Calculated properties

Y2Ag2SiGe (space group P-6m2) (1/1 superlattice) was studied in r2SCAN, where its volume equals 21.0 Å³ per atom.

A free-standing 2D crystal of MgSnSi2O6 (parallel-stacked bilayer, Sn on top of Mg) was studied in rev-vdW-DF2, where its binding energy of the two layers equals 0.265 J/m².